First-principles data

| Formula | Space group | Case | Method | Remark | Result | expt. |
|---|---|---|---|---|---|---|
| Ta3NbO10 | Pm | +1% uniaxial strain along [010], other dimensions held | PBE | - | nearest-neighbor distance averaged over all atoms 1.949 Å; shortest bond length from Nb to its first coordination sphere 1.895 Å; distance from Nb to its farthest first-shell neighbor 2.254 Å | - |
| In3GaSe4 | - | two-dimensional (2D) nanosheet | PBE | doubtful | electron affinity (EA) 4.53 eV | - |
| MgZnBi4O12 | Pm | -0.8% biaxial strain in the (001) plane | HSE03 | - | calculated band gap 0.77 eV | - |
| HgGeO3 | R32 | -3% biaxial strain in the (0001) plane | LAK | doubtful: the gap is so narrow that the bands may be crossed or inverted | calculated band gap 0.12 eV | - |
| ZnSe | R3m | - | LDA | - | harmonic average of the effective mass of holes over crystal directions 0.236 m₀ | ZnSe (zincblende, F-43m): hole mass 0.6 m_e (300 K) |
| CrAsS4 | - | sheet, +0.75% biaxial strain in its plane | SCAN | not the ground state | maximum local spin moment 2.916 μB | - |
| Ti4TeSe3 | P-6m2 | - | SevenNet-0 (machine-learned potential) | - | formation energy -0.98 eV atom⁻¹ | - |
| Sr2VPtO6 | P4/mmm | - | LDA | - | calculated band gap 0.00 eV | - |